Calculated properties

Calculations on H2 adsorbed on hydroxylated monoclinic ZrO2(-111), with 4.5 bridging OH per nm², carrying the product of O-H* + RuCpEt(CO)2 → O-RuEt(CO)2* + CpH (1.33 nm² cell) with rev-vdW-DF2//r2SCAN+rVV10 (remark: not checked against measurements; the reference surface relaxed to a lower form) yield a molecular adsorption energy (negative if bound) of -0.08 eV. With rev-vdW-DF2//r2SCAN+rVV10, we obtain for (cyclopentadienyl)tris(dimethylamido)hafnium adsorbed on a full inhibitor layer of aniline (bound by aniline → C6H6N* + ½ H2; 2.7 per nm²), less one molecule per cell, on clean W(110) (1.48 nm² cell) (remark: not checked against measurements; its electronic state is in doubt) a molecular adsorption energy (negative if bound) of -1.01 eV. With rev-vdW-DF2//r2SCAN+rVV10, we obtain for bis(cyclopentadienyl)nickel adsorbed on bare TiN(100) surface (1.16 nm² cell) (remark: not checked against measurements; the adsorbed molecule has a nearly broken bond) a molecular adsorption energy (negative if bound) of -1.93 eV. With ωB97M-V//r2SCAN+rVV10, we obtain for dicarbonyl(methylcyclopentadienyl)(nitrosyl)molybdenum adsorbed on a full inhibitor layer of bis(dimethylamino)dimethylsilane (bound by SiMe2(NMe2)2 + H* → SiC4H12N* + C2H7N; 2.1 per nm²), less one molecule per cell, on amorphous SiO2 with 4.1 OH per nm² (1.45 nm² cell) (remark: not checked against measurements; one patch of a glass that a learned potential made; the reference layer relaxed to a lower form; the slab has a lower form) a molecular adsorption energy (negative if bound) of -0.88 eV. Calculations on acetic acid adsorbed on bare c-TaN(100) (distorted) (1.54 nm² cell) with RPBE//r2SCAN+rVV10 (remark: not checked against measurements; a structure isn't fully relaxed; its electronic state is in doubt; the ideal slab's distortion is peculiar to this cell) yield a molecular adsorption energy (negative if bound) of -0.42 eV. Calculations on bis(acetylacetonato)dicarbonylruthenium adsorbed on a full inhibitor layer of bis(dimethylamino)dimethylsilane (bound by SiMe2(NMe2)2 → SiC6H17N2* + ½ H2; 1.9 per nm²), less one molecule per cell, on clean Ru(0001) (1.57 nm² cell) with r2SCAN+rVV10 (remark: not checked against measurements) yield a molecular adsorption energy (negative if bound) of -2.63 eV. Calculations on MoCl5 adsorbed on a full inhibitor layer of butanal (bound by butanal → C4H7O* + ½ H2; 5.4 per nm²), less one molecule per cell, on bare Pt(111) (1.67 nm² cell) with optB88-vdW//r2SCAN+rVV10 (remark: not checked against measurements; it binds more strongly between the inhibitors; the adsorbed precursor is ionized, so this holds only at about one per cell; the reference layer relaxed to a lower form) yield a molecular adsorption energy (negative if bound) of -0.97 eV. With rev-vdW-DF2//r2SCAN+rVV10, we obtain for MoCl5 adsorbed on a full inhibitor layer of aniline (bound by aniline → C6H6N* + ½ H2; 3.9 per nm²) on clean Cu(100) (1.01 nm² cell) (remark: not checked against measurements; it binds more strongly between the inhibitors; the adsorbed precursor is ionized, so this holds only at about one per cell) a molecular adsorption energy (negative if bound) of -1.01 eV. With HSE06-D3(BJ)//r2SCAN+rVV10, we obtain for diethylzinc adsorbed on a full inhibitor layer of (dimethylamino)trimethylsilane (bound by SiMe3(NMe2) + H* → SiC3H9* + C2H7N; 2.5 per nm²), less one molecule per cell, on amorphous HfO$_2$ with 6.7 OH/nm² (1.19 nm² cell) (remark: not checked against measurements; one patch of a glass that a learned potential made) a molecular adsorption energy (negative if bound) of -1.13 eV. With HSE06-D3(BJ)//r2SCAN+rVV10, we obtain for MoO2Cl2 adsorbed on a full inhibitor layer of pinacolborane (bound by HBpin + H* → BC6H12O2* + H2; 2.7 per nm²) on amorphous Al$_2$O$_3$ with 7.2 OH/nm² (1.11 nm² cell) (remark: not checked against measurements; one patch of a glass that a learned potential made; the slab has a lower form) a molecular adsorption energy (negative if bound) of -0.71 eV. With rev-vdW-DF2//r2SCAN+rVV10, we obtain for H2 adsorbed on amorphous MoO3 with 4.1 OH per nm² (a model of molybdenum's native oxide), carrying the product of O-H* + MoO2(acac)2 → O-MoO2(acac)* + Hacac (1.46 nm² cell) (remark: not checked against measurements; one patch of a glass that a learned potential made; the precursor's own reaction is doubtful) a molecular adsorption energy (negative if bound) of -0.09 eV. Calculations on AlCl3 adsorbed on a full inhibitor layer of butanethiol (bound by BuSH → C4H9S* + ½ H2; 5.9 per nm²) on clean Mo(110) (1.54 nm² cell) with r2SCAN+rVV10 (remark: not checked against measurements) yield a molecular adsorption energy (negative if bound) of -0.52 eV.